DFT results

Within Boltzmann equation in r²SCAN, La3CI6 (P-1) (temperature: 300) is found to have a Tr(κL)/3 (r2SCAN, T = 300 K) of 0.34 W/(m K), a minimum principal component of κph(300 K) from the BTE at the r²SCAN level of 0.25 W/(m K), an anisotropy factor κ_lat(max)/κ_lat(min) at room temperature from the BTE with the r2SCAN meta-GGA of 1.72, an average phonon linewidth-to-frequency ratio at room temperature from the Boltzmann transport equation with r2SCAN of 3.42 % and an off-diagonal share of the lattice thermal conductivity at room temperature from r2SCAN Boltzmann transport of 21.62 %. CsIrTaO6 (Imma) (temperature: 300) was studied in Boltzmann equation in r²SCAN (remark: without scattering by spins), where its Tr(κL)/3 (r2SCAN, T = 300 K) equals 4.32 W/(m K), its minimum principal component of κph(300 K) from the BTE at the r²SCAN level equals 4.22 W/(m K) and its anisotropy factor κ_lat(max)/κ_lat(min) at room temperature from the BTE with the r2SCAN meta-GGA equals 1.06. CeHf7O16 (C2) (temperature: 300) was studied in Boltzmann equation in r²SCAN, where its Tr(κL)/3 (r2SCAN, T = 300 K) equals 6.2 W/(m K), its minimum principal component of κph(300 K) from the BTE at the r²SCAN level equals 4.34 W/(m K), its anisotropy factor κ_lat(max)/κ_lat(min) at room temperature from the BTE with the r2SCAN meta-GGA equals 1.67, its average phonon linewidth-to-frequency ratio at room temperature from the Boltzmann transport equation with r2SCAN equals 1.75 % and its off-diagonal share of the lattice thermal conductivity at room temperature from r2SCAN Boltzmann transport equals 8.89 %. Within Boltzmann equation in r²SCAN, Ga2AlN3 (P3m1) (temperature: 300) is found to have a Tr(κL)/3 (r2SCAN, T = 300 K) of 121.2 W/(m K), a minimum principal component of κph(300 K) from the BTE at the r²SCAN level of 72.48 W/(m K), an anisotropy factor κ_lat(max)/κ_lat(min) at room temperature from the BTE with the r2SCAN meta-GGA of 2.01 and an average phonon linewidth-to-frequency ratio at room temperature from the Boltzmann transport equation with r2SCAN of 0.20 %. Os2TaAl (Fm-3m) (temperature: 300) was studied in Boltzmann equation in r²SCAN (remark: without scattering by electrons), where its Tr(κL)/3 (r2SCAN, T = 300 K) equals 42.8 W/(m K), its minimum principal component of κph(300 K) from the BTE at the r²SCAN level equals 42.81 W/(m K) and its anisotropy factor κ_lat(max)/κ_lat(min) at room temperature from the BTE with the r2SCAN meta-GGA equals 1.00. LiAlW2Si3N8 (Cm) (temperature: 300) was studied in Boltzmann equation in r²SCAN, where its Tr(κL)/3 (r2SCAN, T = 300 K) equals 99.0 W/(m K), its minimum principal component of κph(300 K) from the BTE at the r²SCAN level equals 8.42 W/(m K), its anisotropy factor κ_lat(max)/κ_lat(min) at room temperature from the BTE with the r2SCAN meta-GGA equals 17.98, its average phonon linewidth-to-frequency ratio at room temperature from the Boltzmann transport equation with r2SCAN equals 0.35 % and its off-diagonal share of the lattice thermal conductivity at room temperature from r2SCAN Boltzmann transport equals 0.20 %. Within Boltzmann equation in r²SCAN, YAg2Zn2V3O12 (I41/acd) (temperature: 300) is found to have a Tr(κL)/3 (r2SCAN, T = 300 K) of 1.42 W/(m K), a minimum principal component of κph(300 K) from the BTE at the r²SCAN level of 1.29 W/(m K), an anisotropy factor κ_lat(max)/κ_lat(min) at room temperature from the BTE with the r2SCAN meta-GGA of 1.29, a mean fractional phonon linewidth ⟨Γ/ω⟩ at room temperature from r²SCAN of 5.0 % and an off-diagonal share of the lattice thermal conductivity at room temperature from r2SCAN Boltzmann transport of 53.24 %. La2P3N7 (P-421m) (temperature: 300) was studied in Boltzmann equation in r²SCAN, where its Tr(κL)/3 (r2SCAN, T = 300 K) equals 15.06 W/(m K), its minimum principal component of κph(300 K) from the BTE at the r²SCAN level equals 14.45 W/(m K), its anisotropy factor κ_lat(max)/κ_lat(min) at room temperature from the BTE with the r2SCAN meta-GGA equals 1.06, its mean fractional phonon linewidth ⟨Γ/ω⟩ at room temperature from r²SCAN equals 0.7 % and its off-diagonal share of the lattice thermal conductivity at room temperature from r2SCAN Boltzmann transport equals 2.91 %. YFe3IrAs12 (R-3) (temperature: 300) was studied in Boltzmann equation in r²SCAN, where its Tr(κL)/3 (r2SCAN, T = 300 K) equals 1.51 W/(m K), its minimum principal component of κph(300 K) from the BTE at the r²SCAN level equals 1.45 W/(m K), its anisotropy factor κ_lat(max)/κ_lat(min) at room temperature from the BTE with the r2SCAN meta-GGA equals 1.14, its average phonon linewidth-to-frequency ratio at room temperature from the Boltzmann transport equation with r2SCAN equals 2.58 % and its off-diagonal share of the lattice thermal conductivity at room temperature from r2SCAN Boltzmann transport equals 17.89 %. MgAl2SiAs4 (P-42m) (temperature: 300) was studied in Boltzmann equation in r²SCAN, where its Tr(κL)/3 (r2SCAN, T = 300 K) equals 37.6 W/(m K), its minimum principal component of κph(300 K) from the BTE at the r²SCAN level equals 36.30 W/(m K), its anisotropy factor κ_lat(max)/κ_lat(min) at room temperature from the BTE with the r2SCAN meta-GGA equals 1.11, its average phonon linewidth-to-frequency ratio at room temperature from the Boltzmann transport equation with r2SCAN equals 0.37 % and its off-diagonal share of the lattice thermal conductivity at room temperature from r2SCAN Boltzmann transport equals 0.33 %. Within Boltzmann equation in r²SCAN, KRuO3 (Pm-3m) (temperature: 300) (remark: without scattering by spins) is found to have a Tr(κL)/3 (r2SCAN, T = 300 K) of 13.6 W/(m K), a minimum principal component of κph(300 K) from the BTE at the r²SCAN level of 13.57 W/(m K) and an anisotropy factor κ_lat(max)/κ_lat(min) at room temperature from the BTE with the r2SCAN meta-GGA of 1.00. Within Boltzmann equation in r²SCAN, Cs2PbSi (P-42c) (temperature: 300) is found to have a Tr(κL)/3 (r2SCAN, T = 300 K) of 0.20 W/(m K), a minimum principal component of κph(300 K) from the BTE at the r²SCAN level of 0.19 W/(m K), an anisotropy factor κ_lat(max)/κ_lat(min) at room temperature from the BTE with the r2SCAN meta-GGA of 1.10, an average phonon linewidth-to-frequency ratio at room temperature from the Boltzmann transport equation with r2SCAN of 5.26 % and an off-diagonal share of the lattice thermal conductivity at room temperature from r2SCAN Boltzmann transport of 47.85 %. scandium orthoaluminate (ScAlO3) (R3m) (temperature: 300) was studied in Boltzmann equation in r²SCAN, where its Tr(κL)/3 (r2SCAN, T = 300 K) equals 21.4 W/(m K), its minimum principal component of κph(300 K) from the BTE at the r²SCAN level equals 18.57 W/(m K), its anisotropy factor κ_lat(max)/κ_lat(min) at room temperature from the BTE with the r2SCAN meta-GGA equals 1.22, its average phonon linewidth-to-frequency ratio at room temperature from the Boltzmann transport equation with r2SCAN equals 1.60 % and its off-diagonal share of the lattice thermal conductivity at room temperature from r2SCAN Boltzmann transport equals 1.00 %. Within Boltzmann equation in r²SCAN, CdIn4P4S (R3m) (temperature: 300) is found to have a Tr(κL)/3 (r2SCAN, T = 300 K) of 21.0 W/(m K), a minimum principal component of κph(300 K) from the BTE at the r²SCAN level of 16.65 W/(m K), an anisotropy factor κ_lat(max)/κ_lat(min) at room temperature from the BTE with the r2SCAN meta-GGA of 1.39, an average phonon linewidth-to-frequency ratio at room temperature from the Boltzmann transport equation with r2SCAN of 0.48 % and an off-diagonal share of the lattice thermal conductivity at room temperature from r2SCAN Boltzmann transport of 0.36 %. Within Boltzmann equation in r²SCAN, Mg2Mo3O8 (P63mc) (temperature: 300) is found to have a Tr(κL)/3 (r2SCAN, T = 300 K) of 19.0 W/(m K), a minimum principal component of κph(300 K) from the BTE at the r²SCAN level of 12.12 W/(m K), an anisotropy factor κ_lat(max)/κ_lat(min) at room temperature from the BTE with the r2SCAN meta-GGA of 1.85, an average phonon linewidth-to-frequency ratio at room temperature from the Boltzmann transport equation with r2SCAN of 0.80 % and an off-diagonal share of the lattice thermal conductivity at room temperature from r2SCAN Boltzmann transport of 2.00 %. α-strontium metatantalate (temperature: 300) was studied in Boltzmann equation in r²SCAN, where its Tr(κL)/3 (r2SCAN, T = 300 K) equals 5.25 W/(m K), its minimum principal component of κph(300 K) from the BTE at the r²SCAN level equals 3.73 W/(m K), its mean fractional phonon linewidth ⟨Γ/ω⟩ at room temperature from r²SCAN equals 2.0 % and its off-diagonal share of the lattice thermal conductivity at room temperature from r2SCAN Boltzmann transport equals 10.71 %. Tl2MgNiAl10F36 (P-1) (temperature: 300) was studied in Boltzmann equation in r²SCAN (remark: without scattering by spins), where its Tr(κL)/3 (r2SCAN, T = 300 K) equals 2.6 W/(m K), its minimum principal component of κph(300 K) from the BTE at the r²SCAN level equals 2.25 W/(m K) and its anisotropy factor κ_lat(max)/κ_lat(min) at room temperature from the BTE with the r2SCAN meta-GGA equals 1.34. Within Boltzmann equation in r²SCAN, Y2WMoB8 (Pmc21) (temperature: 300) is found to have a Tr(κL)/3 (r2SCAN, T = 300 K) of 38.6 W/(m K), a minimum principal component of κph(300 K) from the BTE at the r²SCAN level of 34.23 W/(m K), an anisotropy factor κ_lat(max)/κ_lat(min) at room temperature from the BTE with the r2SCAN meta-GGA of 1.33, an average phonon linewidth-to-frequency ratio at room temperature from the Boltzmann transport equation with r2SCAN of 0.37 % and an off-diagonal share of the lattice thermal conductivity at room temperature from r2SCAN Boltzmann transport of 0.61 %. Within Boltzmann equation in r²SCAN, HfNiSi (F-43m) (temperature: 300) is found to have a Tr(κL)/3 (r2SCAN, T = 300 K) of 29.9 W/(m K), a minimum principal component of κph(300 K) from the BTE at the r²SCAN level of 29.94 W/(m K), an anisotropy factor κ_lat(max)/κ_lat(min) at room temperature from the BTE with the r2SCAN meta-GGA of 1.00, an average phonon linewidth-to-frequency ratio at room temperature from the Boltzmann transport equation with r2SCAN of 0.46 % and an off-diagonal share of the lattice thermal conductivity at room temperature from r2SCAN Boltzmann transport of 0.13 %. Y2InGa3O9 (P63cm) (temperature: 300) was studied in Boltzmann equation in r²SCAN, where its Tr(κL)/3 (r2SCAN, T = 300 K) equals 10.5 W/(m K), its minimum principal component of κph(300 K) from the BTE at the r²SCAN level equals 9.28 W/(m K), its anisotropy factor κ_lat(max)/κ_lat(min) at room temperature from the BTE with the r2SCAN meta-GGA equals 1.40, its average phonon linewidth-to-frequency ratio at room temperature from the Boltzmann transport equation with r2SCAN equals 2.64 % and its off-diagonal share of the lattice thermal conductivity at room temperature from r2SCAN Boltzmann transport equals 6.75 %. Within Boltzmann equation in r²SCAN, α-NiS (P63/mmc) (temperature: 300) (remark: without scattering by spins) is found to have a Tr(κL)/3 (r2SCAN, T = 300 K) of 6.1 W/(m K), a minimum principal component of κph(300 K) from the BTE at the r²SCAN level of 6.05 W/(m K) and an anisotropy factor κ_lat(max)/κ_lat(min) at room temperature from the BTE with the r2SCAN meta-GGA of 1.02. Sr2HfO4 (Pbca) (temperature: 300) was studied in Boltzmann equation in r²SCAN, where its Tr(κL)/3 (r2SCAN, T = 300 K) equals 1.9 W/(m K), its minimum principal component of κph(300 K) from the BTE at the r²SCAN level equals 1.61 W/(m K), its anisotropy factor κ_lat(max)/κ_lat(min) at room temperature from the BTE with the r2SCAN meta-GGA equals 1.27, its mean fractional phonon linewidth ⟨Γ/ω⟩ at room temperature from r²SCAN equals 6.8 % and its off-diagonal share of the lattice thermal conductivity at room temperature from r2SCAN Boltzmann transport equals 32.55 %. ZrWRe2N6 (C2) (temperature: 300) was studied in Boltzmann equation in r²SCAN (remark: without scattering by electrons), where its Tr(κL)/3 (r2SCAN, T = 300 K) equals 54.6 W/(m K), its minimum principal component of κph(300 K) from the BTE at the r²SCAN level equals 24.73 W/(m K) and its anisotropy factor κ_lat(max)/κ_lat(min) at room temperature from the BTE with the r2SCAN meta-GGA equals 2.94. GaSi4As (Imm2) (temperature: 300) was studied in Boltzmann equation in r²SCAN, where its Tr(κL)/3 (r2SCAN, T = 300 K) equals 46.0 W/(m K), its minimum principal component of κph(300 K) from the BTE at the r²SCAN level equals 37.91 W/(m K), its anisotropy factor κ_lat(max)/κ_lat(min) at room temperature from the BTE with the r2SCAN meta-GGA equals 1.56, its average phonon linewidth-to-frequency ratio at room temperature from the Boltzmann transport equation with r2SCAN equals 0.37 % and its off-diagonal share of the lattice thermal conductivity at room temperature from r2SCAN Boltzmann transport equals 0.27 %. Within Boltzmann equation in r²SCAN, Al4O2(BO4)(BO3) (Cmc21) (temperature: 300) is found to have a Tr(κL)/3 (r2SCAN, T = 300 K) of 12.8 W/(m K), a minimum principal component of κph(300 K) from the BTE at the r²SCAN level of 9.46 W/(m K), an anisotropy factor κ_lat(max)/κ_lat(min) at room temperature from the BTE with the r2SCAN meta-GGA of 1.97, an average phonon linewidth-to-frequency ratio at room temperature from the Boltzmann transport equation with r2SCAN of 0.92 % and an off-diagonal share of the lattice thermal conductivity at room temperature from r2SCAN Boltzmann transport of 4.99 %. Be2Nb2O7 (P-1) (temperature: 300) was studied in Boltzmann equation in r²SCAN, where its Tr(κL)/3 (r2SCAN, T = 300 K) equals 9.7 W/(m K), its minimum principal component of κph(300 K) from the BTE at the r²SCAN level equals 8.66 W/(m K), its anisotropy factor κ_lat(max)/κ_lat(min) at room temperature from the BTE with the r2SCAN meta-GGA equals 1.28, its average phonon linewidth-to-frequency ratio at room temperature from the Boltzmann transport equation with r2SCAN equals 2.28 % and its off-diagonal share of the lattice thermal conductivity at room temperature from r2SCAN Boltzmann transport equals 4.96 %. Within Boltzmann equation in r²SCAN, Rb6BaPb8O12 (R3) (temperature: 300) is found to have a Tr(κL)/3 (r2SCAN, T = 300 K) of 0.83 W/(m K), a minimum principal component of κph(300 K) from the BTE at the r²SCAN level of 0.78 W/(m K), an anisotropy factor κ_lat(max)/κ_lat(min) at room temperature from the BTE with the r2SCAN meta-GGA of 1.08, an average phonon linewidth-to-frequency ratio at room temperature from the Boltzmann transport equation with r2SCAN of 5.79 % and an off-diagonal share of the lattice thermal conductivity at room temperature from r2SCAN Boltzmann transport of 26.60 %. HfTiGeO6 (P21/c) (temperature: 300) was studied in Boltzmann equation in r²SCAN, where its Tr(κL)/3 (r2SCAN, T = 300 K) equals 3.88 W/(m K), its minimum principal component of κph(300 K) from the BTE at the r²SCAN level equals 3.00 W/(m K), its anisotropy factor κ_lat(max)/κ_lat(min) at room temperature from the BTE with the r2SCAN meta-GGA equals 1.67, its mean fractional phonon linewidth ⟨Γ/ω⟩ at room temperature from r²SCAN equals 1.9 % and its off-diagonal share of the lattice thermal conductivity at room temperature from r2SCAN Boltzmann transport equals 17.00 %. Within Boltzmann equation in r²SCAN, indium tellurate (In2TeO6) (P42/mnm) (temperature: 300) is found to have a Tr(κL)/3 (r2SCAN, T = 300 K) of 19.9 W/(m K), a minimum principal component of κph(300 K) from the BTE at the r²SCAN level of 19.39 W/(m K), an anisotropy factor κ_lat(max)/κ_lat(min) at room temperature from the BTE with the r2SCAN meta-GGA of 1.08, an average phonon linewidth-to-frequency ratio at room temperature from the Boltzmann transport equation with r2SCAN of 1.07 % and an off-diagonal share of the lattice thermal conductivity at room temperature from r2SCAN Boltzmann transport of 1.93 %. magnesium carbodiimide (MgCN2) (R-3m) (temperature: 300) was studied in Boltzmann equation in r²SCAN, where its Tr(κL)/3 (r2SCAN, T = 300 K) equals 24.9 W/(m K), its minimum principal component of κph(300 K) from the BTE at the r²SCAN level equals 23.08 W/(m K), its anisotropy factor κ_lat(max)/κ_lat(min) at room temperature from the BTE with the r2SCAN meta-GGA equals 1.23, its average phonon linewidth-to-frequency ratio at room temperature from the Boltzmann transport equation with r2SCAN equals 1.28 % and its off-diagonal share of the lattice thermal conductivity at room temperature from r2SCAN Boltzmann transport equals 1.05 %. MgSi8C8 (R-3m) (temperature: 300) was studied in Boltzmann equation in r²SCAN, where its Tr(κL)/3 (r2SCAN, T = 300 K) equals 107.62 W/(m K), its minimum principal component of κph(300 K) from the BTE at the r²SCAN level equals 48.35 W/(m K), its anisotropy factor κ_lat(max)/κ_lat(min) at room temperature from the BTE with the r2SCAN meta-GGA equals 2.84, its mean fractional phonon linewidth ⟨Γ/ω⟩ at room temperature from r²SCAN equals 0.2 % and its off-diagonal share of the lattice thermal conductivity at room temperature from r2SCAN Boltzmann transport equals 0.00 %. PdPt4S5 (P42/m) (temperature: 300) was studied in Boltzmann equation in r²SCAN, where its Tr(κL)/3 (r2SCAN, T = 300 K) equals 42.7 W/(m K), its minimum principal component of κph(300 K) from the BTE at the r²SCAN level equals 42.37 W/(m K), its anisotropy factor κ_lat(max)/κ_lat(min) at room temperature from the BTE with the r2SCAN meta-GGA equals 1.01, its average phonon linewidth-to-frequency ratio at room temperature from the Boltzmann transport equation with r2SCAN equals 0.30 % and its off-diagonal share of the lattice thermal conductivity at room temperature from r2SCAN Boltzmann transport equals 1.00 %.